- CsRbMnHgF₆ (F4̄3m, No. 216): PBEsol+U (remark: doubtful: the cell and its end members may not have kept one structure) ΔH_mix relative to Rb₂MnHgF₆ (Fm3̄m) and Cs₂MnHgF₆ (Fm3̄m) -53.21 meV/atom